compound	space group	case	method	remark	result
TaC	Fm-3m	free-standing 0.42 nm diameter [110] nanowire, 4 atoms per repeat, as Ta2C2	r2SCAN meta-GGA	magnetic here, unlike the bulk, perhaps spuriously	maximum atomic magnetic moment 0.45 μB; min. on-site moment μ_min (negative if antiparallel to μ_max) -0.05 μB; signed sum of atomic magnetic moments in the 4-atom cell 0.80 μB
AlN	No. 186	cleavage along the (101̄1) plane, wurtzite, fracture between planes separated by 0.39 Å, exposing Al on both cleaved faces	r2SCAN meta-GGA	-	largest site magnetic moment with the two halves pulled rigidly apart by 1.9 Å 0.15 μB; largest site magnetic moment with the two halves pulled rigidly apart by 2.6 Å 0.31 μB; largest site magnetic moment with the two halves pulled rigidly apart by 3.6 Å 0.34 μB